gas-phase oxidative addition Rh(MeCp) + H2O → RhH(MeCp)(OH) / CCSD(T)//ωB97X-D3(BJ) (remark: the same calculation in ωB97M-V missed its lab check on transition metals' reaction enthalpies) / 298 K reaction enthalpy -137.2 kJ mol⁻¹
gas-phase abstraction pathway from Ga(CH$_3$)$_3$ + CH$_3$ to Ga(CH$_2$)(CH$_3$)$_2$ + CH$_4$ / ωB97M-V//ωB97X-D3(BJ) / 298 K reaction enthalpy -23.6 kJ mol⁻¹ / free enthalpy of reaction Δ$_r$G at 100 °C and 1 bar -23.1 kJ mol⁻¹ / free enthalpy of reaction Δ$_r$G at 200 °C and 1 bar -23.2 kJ mol⁻¹ / free enthalpy of reaction Δ$_r$G at 300 °C and 1 bar -23.3 kJ mol⁻¹ / free enthalpy of reaction Δ$_r$G at 400 °C and 1 bar -23.4 kJ mol⁻¹